Computed values

[PBEsol ΔSCF on r2SCAN+rVV10 geometries] clean In₂O₃(111) (bixbyite, space group Ia-3), C atom (in C2H3O2; bonded to 3 H and C) of reacted acetic acid (split into C2H3O2 (on In) and H (on O)), at a coverage of 0.56/nm² (remark: other products may be lower): binding energy Eb of the carbon 1s level with respect to the vacuum level of the surface without adsorbates (calibrated to one measured line) = 290.67 eV
[rev-vdW-DF2//r2SCAN+rVV10] AlMe2Cl adsorbed on hydroxylated monoclinic ZrO2(-111), with 2.3 terminal OH, 2.3 bridging OH and 2.3 H2O per nm², non-dissociative adsorption, θ = 0.75 nm⁻² (remark: not checked against measurements; a bond of the surface opens): adsorption energy referenced to half a gas-phase [AlMe2Cl]2 molecule = -1.30 eV